Computed values

r2SCAN predicts that FPb₃Sr₅ [I4/mcm] has a share of the equilibrium shape on {001} of 0.0 %.

r2SCAN predicts that SnZr₈ [I4/mmm] (face: (0 0 1)) has a share of the equilibrium shape on {001} of 11 %.

r2SCAN predicts that IPd₄PtZn [P4/mmm] (face: (0 0 1)) has a share of the equilibrium shape on {001} of 51 %.

r2SCAN gives CaNa₂Os₄P₄ [I4/mmm] (face: (0 0 1)) a share of the equilibrium shape on {001} of 65 %.

r2SCAN gives BaCd₂N₄W [I4̄2m] (face: (0 0 1)) a share of the equilibrium shape on {001} of 7 %.

r²SCAN+rVV10 predicts that C₄IrN₄Y [I4/m] (face: (0 0 1)) has a share of the equilibrium shape on {001} of 53 %.

r²SCAN+rVV10 predicts that GaO₂Tl [I4̄2d] (face: (0 0 1)) has a share of the equilibrium shape on {001} of 3 %.

r²SCAN+rVV10 gives Ac₅NaSe₈ [I4̄] a share of the equilibrium shape on {001} of 5 %.

r²SCAN+rVV10 predicts that Ga₂PSb [I4̄2d] has a share of the equilibrium shape on {001} of 0.0 %.

r²SCAN+rVV10 predicts that CaCu₂S₄Si [I4̄2m] (face: (0 0 1)) has a share of the equilibrium shape on {001} of 24 %.

r2SCAN predicts that Zr5Te4 [I4/m] has a share of the equilibrium shape on {001} of 2 %.

r²SCAN+rVV10 gives GaKO₂ [I4̄2d] (face: (0 0 1)) a share of the equilibrium shape on {001} of 5 %.

r2SCAN gives CsRu2As2 [I4/mmm] (face: (0 0 1)) a share of the equilibrium shape on {001} of 55 %.

r2SCAN gives Na2Ho3Ir4Ge10 [P4/mbm] (face: (0 0 1)) a share of the equilibrium shape on {001} of 3 %.

r2SCAN gives B₂HMoTeTi₄ [P4/mbm] a share of the equilibrium shape on {001} of 56 %.

r2SCAN gives Ag₂BPt₂ [P4/mbm] (face: (0 0 1)) a share of the equilibrium shape on {001} of 20 %.